With HISS+SOC, we obtain for the (010) surface of BeGeN2 [Pna21] (14.8 Å film) an ionization potential of 7.3 eV. With DFT-PBEsol, we obtain for the tetragonal Sc2KRbAs2O (100) surface [I4mm, #107] (8.7 Å thick film) an ionization potential of 2.1 eV. Calculations on a two-dimensional structure of triclinic CuC2NH2Br [P-1, #2] (2L) with HSE06+D3 yield an ionization potential of 5.3 eV. Calculations on the rhombohedral Zn3Cd2S2Se3 (11-20) surface [R3m, #160] (4.0 Å thick film) with BEEF-vdW yield an ionization potential of 6.2 eV. With DFT-PBEsol, we obtain for the rhombohedral NiBaF6 (11-20) surface [R-3m, #166] (11.0 Å thick film) an ionization potential of 8.3 eV. Calculations on the rhombohedral ZnMg4Se5 (11-20) surface [R3m, #160] (6.2 Å thick film) with DFT (LDA) yield an ionization potential of 6.0 eV. With DFT-HSE06, we obtain for the (110) surface of Tl5Br4I [C2/m] (8.9 Å film) an ionization potential of 6.0 eV. With TASK, we obtain for the orthorhombic SnSiGe2 (110) surface [Imm2, #44] (11.8 Å thick hydrogen-passivated film) an ionization potential of 4.6 eV. With DFT-r2SCAN, we obtain for the orthorhombic InLiK2As2 (110) surface [Cmce, #64] (9.9 Å thick film) an ionization potential of 3.6 eV. With r2SCAN+D3(BJ), we obtain for the orthorhombic IrAsTe (010) surface [Pca21, #29] (12.3 Å thick film) an ionization potential of 5.1 eV. With DFT-PBEsol, we obtain for the trigonal Ga2BP3 (11-20) surface [P3m1, #156] (7.3 Å thick film) an ionization potential of 5.4 eV. Calculations on the (11-20) surface of MgLuAlO4 [R3m] (6.7 Å film) with DFT-r2SCAN yield an ionization potential of 5.7 eV.